the gas-phase reaction MoCl5(PMe3) → MoCl5 + PMe3 by a collision-limit estimate on PBE0-D3(BJ) (remark: not checked against measurements) => log10(k∞,max/s⁻¹) at 200 °C 2.2, log10(k∞,max/s⁻¹) at 300 °C 5.0, log10(k∞,max/s⁻¹) at 400 °C 7.0